HSE06 hybrid DFT gives Ti replacing Si paired with Cl replacing C in 4H-silicon carbide (4H polytype, charge +2, spin 1/2, on the quasi-cubic site of C and the quasi-cubic site of Si, about Cs symmetry, nucleus: Si with 3 C at 1.82 to 1.83 Å and 1 Cl at 2.28 Å, 3.9 Å from the atom with the most spin, mean of 2 alike) (remark: the isotropic part lacks core polarization) a ²⁹Si a_iso of -7.11 MHz and an anisotropic part b of the silicon-29 hyperfine interaction (where A∥ = a + 2b) of -0.89 MHz.